First-principles data

| Compound | System | Theory | Remark | Harmonic ν(O-H) [1/cm] | O–H distance [Å] | Bader charge of H [e] |
|---|---|---|---|---|---|---|
| H interstitial in low-density amorphous InGaZnO4 (5.24 g/cm³) | hydroxyl form, q = -1, O bound to Zn/In at 1.99/2.19 Å, next-closest O to H 2.37 Å away | r²SCAN | a learned potential made the glass; this method's wavenumbers just missed their lab check | 3708 | 0.968 | 0.58 |